DFT results

[DFT (PBEsol)] Si (space group Fd-3m), ordered alloy with Bi on 1 of 16 Si sites, neutral Si15Bi cell of symmetry F-43m, in tension along [111], other stresses relaxed: true tensile stress (at 1% tensile strain) = 1.19 GPa, true tensile stress (at 2.5% tensile strain) = 3.04 GPa, true tensile stress (at 5% tensile strain) = 6.33 GPa, true tensile stress (at 7.5% tensile strain) = 9.54 GPa, true tensile stress (at 10% tensile strain) = 12.4 GPa, true tensile stress (at 12.5% tensile strain) = 14.4 GPa
[DFT (PBEsol)] GaAs (space group No. 216), tensile loading in the [211] direction, uniaxial stress state: true tensile stress (at 15% tensile strain) = 12.2 GPa, true tensile stress (at 17.5% tensile strain) = 12.9 GPa, true tensile stress (at 18.8% tensile strain) = 13.0 GPa, true tensile stress (at 20% tensile strain) = 12.9 GPa, true tensile stress (at 21.2% tensile strain) = 12.8 GPa, true tensile stress (at 22.5% tensile strain) = 12.2 GPa
[RPBE] AlN (space group No. 186), ordered B-for-Al substitution (1 per 4 Al sites), WZ structure, P3m1 Al3BN4 cell, charge state q = 0, B substituted on whole (0001) planes, tension ∥ [0001], other σ_ij = 0: true tensile stress (at 15% tensile strain) = 44.2 GPa, true tensile stress (at 16.2% tensile strain) = 43.9 GPa, true tensile stress (at 17.5% tensile strain) = 42.4 GPa
[DFT (PBEsol)] CoSi2 (space group No. 225), fluorite structure, uniaxial tension along [221], all other stress components relaxed: true tensile stress (at 27.5% tensile strain) = 31.1 GPa
[RPBE] Cu (space group Fm-3m), in tension along [110], other stresses relaxed: true tensile stress (at 1% tensile strain) = 1.15 GPa, true tensile stress (at 2.5% tensile strain) = 2.55 GPa, true tensile stress (at 5% tensile strain) = 3.98 GPa, true tensile stress (at 6.2% tensile strain) = 4.31 GPa, true tensile stress (at 7.5% tensile strain) = 4.43 GPa, true tensile stress (at 8.8% tensile strain) = 4.32 GPa
[RPBE] Al (space group No. 225), constant hydrostatic P = 8 GPa, tension ∥ [100], other σ_ij relaxed, σ and ε referenced to the state under P alone (remark: past the first instability in r2SCAN): true tensile stress (at 32.5% tensile strain) = 19.1 GPa, true tensile stress (at 35% tensile strain) = 19.4 GPa, true tensile stress (at 37.5% tensile strain) = 19.6 GPa, true tensile stress (at 40% tensile strain) = 19.7 GPa, true tensile stress (at 42.5% tensile strain) = 19.6 GPa, true tensile stress (at 45% tensile strain) = 19.5 GPa